DFT results

amorphous B44Si34C22 at 2.098 g/cm³ was studied in r2SCAN+rVV10 (remark: a learned potential made the glass; the alloy has partly unmixed), where its pressure in the simulation cell equals -7.5 GPa. Within r2SCAN+rVV10, glassy Si₃C₂ (2.266 g/cm3) (remark: a learned potential made the glass) is found to have a pressure in the simulation cell of -7.7 GPa. Within r2SCAN+rVV10, glassy Si–C–N–O (65 at.% Si, 8 at.% C, 18 at.% N and 9 at.% O, 2.671 g/cm3) (remark: a learned potential made the glass) is found to have a pressure in the simulation cell of 0.1 GPa. Within r2SCAN+rVV10, glassy B₀.₈₅₇C₀.₁₄₃:H (9 at.% H, 2.095 g/cm3) (remark: a learned potential made the glass) is found to have a pressure in the simulation cell of -4.2 GPa. Within r2SCAN+rVV10, glassy Si₃B₂ (1.956 g/cm3) (remark: a learned potential made the glass) is found to have a pressure in the simulation cell of -5.6 GPa. amorphous Si76H24 at 2.329 g/cm³ was studied in r2SCAN+rVV10 (remark: a learned potential made the glass), where its pressure in the simulation cell equals 6.2 GPa. Within r2SCAN+rVV10, glassy B–C–N (48 at.% B, 13 at.% C and 39 at.% N, 3.109 g/cm3) (remark: a learned potential made the glass; the glass is under strong stress) is found to have a pressure in the simulation cell of 12.9 GPa. glassy SiC (atomic ratio Si:C = 44:56, 2.537 g/cm3) was studied in r2SCAN+rVV10 (remark: a learned potential made the glass; the glass is under strong stress), where its pressure in the simulation cell equals -10.2 GPa. Within r2SCAN+rVV10, amorphous Si62N32H6 at 2.383 g/cm³ (remark: a learned potential made the glass) is found to have a pressure in the simulation cell of -3.2 GPa. glassy Si₀.₈₇₇C₀.₁₂₃:H (35 at.% H, 2.213 g/cm3) was studied in r2SCAN+rVV10 (remark: a learned potential made the glass; the alloy has partly unmixed), where its pressure in the simulation cell equals 6.5 GPa. Within r2SCAN+rVV10, amorphous Si59N36B5 at 2.596 g/cm³ (remark: a learned potential made the glass) is found to have a pressure in the simulation cell of -0.6 GPa. Within r2SCAN+rVV10, glassy Si₀.₈₄₈C₀.₁₅₂:H (34 at.% H, 2.097 g/cm3) (remark: a learned potential made the glass; the alloy has partly unmixed) is found to have a pressure in the simulation cell of 3.1 GPa. glassy SiBC (atomic ratio Si:B:C = 5:15:80, 2.049 g/cm3) was studied in r2SCAN+rVV10 (remark: a learned potential made the glass), where its pressure in the simulation cell equals -2.4 GPa. Within r2SCAN+rVV10, amorphous C52H48 at 1.693 g/cm³ (remark: a learned potential made the glass) is found to have a pressure in the simulation cell of 5.6 GPa. glassy C:H (49 at.% H, 1.536 g/cm3) was studied in r2SCAN+rVV10 (remark: a learned potential made the glass), where its pressure in the simulation cell equals 4.0 GPa. glassy Si–C–O–H (56 at.% Si, 31 at.% C, 6 at.% O and 7 at.% H, 2.171 g/cm3) was studied in r2SCAN+rVV10 (remark: a learned potential made the glass), where its pressure in the simulation cell equals -4.6 GPa. Within r2SCAN+rVV10, glassy SiBCN (atomic ratio Si:B:C:N = 16:8:46:30, 2.898 g/cm3) (remark: a learned potential made the glass; the alloy has partly unmixed) is found to have a pressure in the simulation cell of 7.2 GPa. amorphous Si74C13N13 at 2.398 g/cm³ was studied in r2SCAN+rVV10 (remark: a learned potential made the glass), where its pressure in the simulation cell equals -4.7 GPa. glassy SiN (2.854 g/cm3) was studied in r2SCAN+rVV10 (remark: a learned potential made the glass), where its pressure in the simulation cell equals -4.5 GPa.